DFT results

crystal; space group; case; method; average nearest-neighbor outward relaxation at the defect site [Å]; max. displacement of host atoms [Å]
CaCuZnAl; R3m; neutral Ca vacancy defect, simulation box of 32 atoms; r2SCAN; -0.027; 0.676
SnSiGe2; Pm; neutral Ge-on-Si antisite (next to 4 Ge), simulation box of 32 atoms; r2SCAN; 0.045; 0.047
Mg2BiO4; I41/amd; neutral Mg vacancy, 28-atom cell; r2SCAN; 0.217; 0.318
MgZnO2; P3m1; neutral Zn vacancy, 36-atom cell; r2SCAN; 0.236; 0.388